Computed values

Ag2AlInW4O16 in P2 / DFT-PBEsol / ΔHf: -1.96 eV/atom
tetragonal ordered Zr₀.₅Ti₀.₅Cu(110) in No. 123, 8.9 Å slab / DFT-PBE / total magnetic moment per atom: 0.07 Bohr magnetons per atom